As measured, Au0.5Pt0.5 (alloy) has a resistivity of 43.5 μΩ cm (quenched single-phase solid solution, approximate maximum near 50% Au). When AuPt (P4/nmm, #129) is calculated with r²SCAN, the ρab (phonon-limited, 300 K) is 9.417 μΩ·cm, the c-axis electron-phonon resistivity at 300 K is 12.00 μΩ·cm, the electron-phonon coupling strength λ is 0.446 and the electron mean free path λ (300 K) is 11.99 nm.

We ran r²SCAN on Co₂Ta₃W (Fmm2, #42) (ε_biax = -1.5% in the (001) plane) and found that its average volume per atom is 15 Å3/atom.

When CaRh₂Sc (P4/mmm, #123) is calculated with PET-OMat-S (machine-learned potential) (remark: without LO-TO splitting), the highest-frequency Γ mode without LO–TO splitting is 259 cm⁻¹.

We ran MS1 on GeIn₄Sb₂Te (I-42m, #121) and found that its heat of formation is -0.1 eV/atom.